Computed values

At the mBEEF level, Sc2IrCrO8 (Cmmm) shows a DOS within ~0.4 eV of EF of 0.363 states/eV per atom, a spin polarization near EF of 51.82 % and a largest local spin magnetic moment μ_spin of 1.817 μB.